Simulation summary

PET-OMat-S (machine-learned potential) predicts that FeAlGe (P4/nmm) (+4.5% shear strain between [110] and [001]) has a wavenumber of the lowest-lying optical phonon at the Brillouin zone centre (negative if imaginary) of 150.1 1/cm.